DFT results

Q: What does HSE06 + SOC give for CuHg2BSe4 [I-4]?
A: The intrinsic conductivity per unit relaxation time (σ/τ) at T = 300 K is 4.9e-06 ×10¹⁸ per Ω m s, the intrinsic conductivity per unit relaxation time (σ/τ) at T = 600 K is 0.0072 ×10¹⁸ per Ω m s and the intrinsic conductivity per unit relaxation time (σ/τ) at T = 900 K is 0.11 ×10¹⁸ per Ω m s.